Calculations on an O atom (bonded to 3 In; to 4 In without the defect; 1.84 Å from the defect) at interstitial H (charge +1; as a hydroxyl; nearest metals In at 2.6 Å, In at 2.7 Å, In at 2.8 Å, In at 2.9 Å and In at 3.0 Å) in a-InGaO (In:Ga = 3:1) with HSE06 on r2SCAN geometries (remark: such values missed their lab check; a learned potential made the glass; includes a lasting rearrangement of the glass) yield a quadrupole coupling C_Q of ¹⁷O of 4.59 MHz. Calculations on an O atom (bonded to 3 In and 1 Zn; 3.25 Å from the defect) at an O vacancy (charge +2; the missing O was bonded to 1 In, 1 Ga and 1 Zn; nearest metals Ga at 1.7 Å, Zn at 2.4 Å, In at 2.9 Å, Zn at 3.1 Å and In at 3.6 Å) in a-InGaZnO$_{4}$ cooled at a rate of 270 × 10¹² K/s with r2SCAN (remark: such values missed their lab check; a learned potential made the glass; the structure isn't a minimum in HSE06; the sign means little, as η is near 1) yield a quadrupole coupling C_Q of ¹⁷O of 3.76 MHz and a field-gradient asymmetry η of 0.98. With LAK on r2SCAN geometries, we obtain for an O atom (bonded to 3 Ga; 2.54 Å from the defect) at an O vacancy (charge +2; the missing O was bonded to 2 In and 1 Ga; nearest metals In at 2.2 Å, In at 2.2 Å, Ga at 2.3 Å, Ga at 3.5 Å and Ga at 3.5 Å) in amorphous In-Ga oxide (In:Ga = 1:1) (remark: such values missed their lab check; a learned potential made the glass) a quadrupole coupling C_Q of ¹⁷O of 4.86 MHz. Calculations on an O atom (bonded to 3 Ga at 1.91 to 2.04 Å) in Ga$_{2}$O$_{3}$ with an amorphous structure (defect-free quenched configuration #4) with r2SCAN (remark: such values missed their lab check; a learned potential made the glass) yield a quadrupole coupling C_Q of ¹⁷O of 4.39 MHz and a field-gradient asymmetry η of 0.41. With LAK on r2SCAN geometries, we obtain for an O atom (bonded to 4 In; 3.28 Å from the defect) at an O vacancy (charge +2; the missing O was bonded to 3 In; nearest metals In at 2.2 Å, In at 2.4 Å, In at 2.6 Å, In at 3.2 Å and In at 3.6 Å) in amorphous In2O3 (remark: such values missed their lab check; a learned potential made the glass) a quadrupole coupling C_Q of ¹⁷O of 1.26 MHz. With HSE06 on r2SCAN geometries, we obtain for an O atom (bonded to 2 In and 2 Zn; 3.39 Å from the defect) at an O vacancy holding one H (charge +1; as H on metal; the missing O was bonded to 3 In and 1 Zn; nearest metals In at 1.9 Å, Zn at 2.0 Å, In at 2.5 Å, In at 3.1 Å and Zn at 3.5 Å) in amorphous InGaZnO_x (In/Ga/Zn molar ratio 4/2/3) (remark: such values missed their lab check; a learned potential made the glass) a quadrupole coupling C_Q of ¹⁷O of -2.33 MHz. With LAK on r2SCAN geometries, we obtain for an O atom (neighbours In at 2.15 Å (which has 5 O), In at 2.25 Å (6 O), In at 2.30 Å (5 O), In at 2.44 Å (6 O); 2.31 Å from the defect) at interstitial H (charge -1; as H on metal; nearest metals In at 1.7 Å, In at 1.9 Å, In at 2.7 Å, In at 2.8 Å and In at 3.4 Å) in a-InZnO (In:Zn = 1:1) (remark: such values missed their lab check; a learned potential made the glass; usually not the lowest form at this charge) a quadrupole coupling C_Q of ¹⁷O of 2.34 MHz and a field-gradient asymmetry η of 0.36. Calculations on an O atom (bonded to 1 In, 1 Ga and 2 Zn; 3.61 Å from the defect) at interstitial H (charge +1; as a hydroxyl; nearest metals Zn at 2.3 Å, Zn at 2.3 Å, In at 2.6 Å, Ga at 2.8 Å and In at 3.0 Å) in amorphous InGaZnO_x (In/Ga/Zn molar ratio 2/1/1) with LAK on r2SCAN geometries (remark: such values missed their lab check; a learned potential made the glass) yield a quadrupole coupling C_Q of ¹⁷O of -1.38 MHz. Calculations on an O atom (bonded to 2 In, 1 Ga and 1 Zn; 3.97 Å from the defect) at an O vacancy (charge +2; the missing O was bonded to 4 In; nearest metals In at 2.0 Å, In at 2.3 Å, In at 2.4 Å, In at 2.4 Å and Ga at 3.3 Å) in amorphous InGaZnO_x (In/Ga/Zn molar ratio 3/1/2) with HSE06 on r2SCAN geometries (remark: such values missed their lab check; a learned potential made the glass; includes a lasting rearrangement of the glass) yield a quadrupole coupling C_Q of ¹⁷O of 3.62 MHz. With LAK on r2SCAN geometries, we obtain for an O atom (bonded to 1 In and 2 Ga; 3.37 Å from the defect) at an O vacancy (charge +2; the missing O was bonded to 4 Ga; nearest metals Ga at 2.2 Å, Ga at 2.2 Å, Ga at 2.5 Å, Ga at 2.7 Å and Ga at 3.5 Å) in a-InGaO (In:Ga = 1:5) (remark: such values missed their lab check; a learned potential made the glass) a quadrupole coupling C_Q of ¹⁷O of 6.63 MHz. With HSE06 on r2SCAN geometries, we obtain for an O atom (bonded to 1 In, 1 Ga and 2 Zn; 2.29 Å from the defect) at interstitial H (charge -1; as H on metal; nearest metals Ga at 1.6 Å, Zn at 2.1 Å, Ga at 2.6 Å, Zn at 2.7 Å and Ga at 3.1 Å) in amorphous InGaZnO_x (In/Ga/Zn molar ratio 1/1/2) (remark: such values missed their lab check; a learned potential made the glass; usually not the lowest form at this charge) a quadrupole coupling C_Q of ¹⁷O of 1.93 MHz. Calculations on an O atom (bonded to 1 Ga and 3 Zn at 1.91 to 1.98 Å) in amorphous In-Ga-Zn oxide (In:Ga:Zn = 1:3:6) (defect-free, quenched sample 3) with r2SCAN with semicore states (remark: such values missed their lab check; a learned potential made the glass; the sign means little, as η is near 1) yield a quadrupole coupling C_Q of ¹⁷O of 1.81 MHz.